- a-Ga-Zn-O (cation ratio Ga:Zn = 2:1), Ga atom (bonded to 4 O and 1 H; to 4 O without the defect; 1.99 Å from the defect) at an O vacancy holding one H (charge +1; as H on metal; the missing O was bonded to 2 Ga and 1 Zn; nearest metals Ga at 1.6 Å, Zn at 2.4 Å, Ga at 2.4 Å, Ga at 3.1 Å and Ga at 3.1 Å): r2SCAN meta-GGA (remark: such values missed their lab check; a learned potential made the glass) gallium-71 quadrupolar coupling C_Q 28.0 MHz, asymmetry parameter of the nuclear quadrupole interaction 0.54
- a-Ga<sub>2</sub>O<sub>3</sub>, Ga atom (bonded to 4 O; 3.80 Å from the defect) at an O vacancy (charge 0; the missing O was bonded to 3 Ga; nearest metals Ga at 1.4 Å, Ga at 1.5 Å, Ga at 2.3 Å, Ga at 3.3 Å and Ga at 3.3 Å): r2SCAN meta-GGA (remark: such values missed their lab check; a learned potential made the glass) gallium-71 quadrupolar coupling C_Q -17.8 MHz, asymmetry parameter of the nuclear quadrupole interaction 0.82
- amorphous InGaZnO_x (In/Ga/Zn molar ratio 2/3/1), Ga atom (bonded to 5 O at 1.82 to 2.12 Å), melt-quench model no. 5, without defects: r2SCAN meta-GGA (remark: such values missed their lab check; a learned potential made the glass) gallium-71 quadrupolar coupling C_Q -14.1 MHz, asymmetry parameter of the nuclear quadrupole interaction 0.52
- amorphous InGaZnO_x (In/Ga/Zn molar ratio 1/4/1), Ga atom (bonded to 4 O at 1.82 to 1.88 Å) (the 3rd highest in coupling of 3 such), melt-quench model no. 3, without defects: r2SCAN meta-GGA (remark: such values missed their lab check; a learned potential made the glass) gallium-71 quadrupolar coupling C_Q 11.9 MHz, asymmetry parameter of the nuclear quadrupole interaction 0.89
- a-Ga-Zn-O (cation ratio Ga:Zn = 5:1), Ga atom (bonded to 4 O; 3.31 Å from the defect) at an O vacancy with one H 2.9 Å away (charge -1; as H on metal; the missing O was bonded to 3 Ga; the metals nearest to the vacant site are Ga at 1.6 Å, Ga at 1.6 Å, Ga at 2.1 Å, Ga at 3.4 Å and Ga at 3.4 Å): HSE06 on r2SCAN geometries (remark: such values missed their lab check; a learned potential made the glass; metals trap two of the electrons) gallium-71 quadrupolar coupling C_Q 11.7 MHz
- amorphous InGaZnO_x (In/Ga/Zn molar ratio 1/3/6), Ga atom (bonded to 4 O; 3.85 Å from the defect) at an O vacancy (charge +2; the missing O was bonded to 1 Ga and 2 Zn; nearest metals Zn at 2.3 Å, Zn at 2.4 Å, Ga at 2.5 Å, Zn at 2.9 Å and Ga at 3.0 Å): r2SCAN meta-GGA (remark: such values missed their lab check; a learned potential made the glass) gallium-71 quadrupolar coupling C_Q 28.5 MHz, asymmetry parameter of the nuclear quadrupole interaction 0.55
- amorphous InGaZnO_x (In/Ga/Zn molar ratio 1/3/2), Ga atom (bonded to 4 O; 3.05 Å from the defect) at an O vacancy with one H 3.6 Å away (charge -1; as H on metal; the missing O was bonded to 1 Ga and 3 Zn; the metals nearest to the vacant site are Zn at 1.2 Å, Ga at 1.6 Å, Zn at 2.4 Å, Ga at 3.0 Å and Ga at 3.5 Å): HSE06 on r2SCAN geometries (remark: such values missed their lab check; a learned potential made the glass; metals trap two of the electrons, and in HSE06 such forms are almost never as stable as charge +1) gallium-71 quadrupolar coupling C_Q -18.9 MHz
- a-In-Ga-O (cation ratio In:Ga = 1:5), Ga atom (bonded to 5 O at 1.86 to 2.20 Å), melt-quench model no. 4, without defects: r2SCAN meta-GGA (remark: such values missed their lab check; a learned potential made the glass) gallium-71 quadrupolar coupling C_Q -27.0 MHz, asymmetry parameter of the nuclear quadrupole interaction 0.60
- a-In-Ga-O (cation ratio In:Ga = 1:2), Ga atom (bonded to 5 O at 1.81 to 2.03 Å), melt-quench model no. 8, without defects: r2SCAN meta-GGA (remark: such values missed their lab check; a learned potential made the glass) gallium-71 quadrupolar coupling C_Q -23.9 MHz, asymmetry parameter of the nuclear quadrupole interaction 0.66
- amorphous InGaZnO_x (In/Ga/Zn molar ratio 3/2/1), Ga atom (bonded to 5 O; 3.21 Å from the defect) at an O vacancy holding one H (charge -1; as H on metal; the missing O was bonded to 2 In and 2 Ga; nearest metals Ga at 1.6 Å, Ga at 1.7 Å, In at 2.5 Å, In at 2.9 Å and In at 3.5 Å): LAK on r2SCAN geometries (remark: such values missed their lab check; a learned potential made the glass; metals trap two of the electrons, and in HSE06 such forms are almost never as stable as charge +1; includes a lasting rearrangement of the glass) gallium-71 quadrupolar coupling C_Q 5.9 MHz
- a-InGaZnO<sub>4</sub> obtained at a quenching rate of 3 K ps⁻¹, Ga atom (bonded to 4 O; 3.28 Å from the defect) at an O vacancy holding one H (charge -1; as H on metal; the missing O was bonded to 1 In, 1 Ga and 1 Zn; nearest metals Zn at 1.7 Å, In at 2.0 Å, Ga at 2.6 Å, Ga at 3.4 Å and Ga at 3.6 Å): HSE06 on r2SCAN geometries (remark: such values missed their lab check; a learned potential made the glass; metals trap two of the electrons, and in HSE06 such forms are almost never as stable as charge +1) gallium-71 quadrupolar coupling C_Q 13.4 MHz
- a-Ga-Zn-O (cation ratio Ga:Zn = 1:1), Ga atom (bonded to 4 O; 3.55 Å from the defect) at an O vacancy holding one H (charge -1; as H on metal; the missing O was bonded to 2 Ga and 1 Zn; nearest metals Ga at 1.7 Å, Ga at 2.0 Å, Zn at 2.2 Å, Ga at 3.6 Å and Ga at 3.6 Å): r2SCAN meta-GGA (remark: such values missed their lab check; a learned potential made the glass; metals trap two of the electrons) gallium-71 quadrupolar coupling C_Q -21.7 MHz, asymmetry parameter of the nuclear quadrupole interaction 0.48